| crystal | functional | result |
|---|---|---|
| orthorhombic scandium aluminate (001)/rhombohedral germanium telluride (11-20) | r2SCAN+rVV10 | work of separation per unit area 0.65 J m-2; shortest interfacial contact distance 1.94 Å; interface dipole potential -0.57 eV |
| Fm-3m DyH2(111) on P6/mmm LaCu2(0001) | r2SCAN+rVV10 | work of separation per unit area 1.91 J m-2; shortest interfacial contact distance 1.70 Å; Φ(DyH<sub>2</sub>) − Φ(LaCu<sub>2</sub>) -1.41 eV |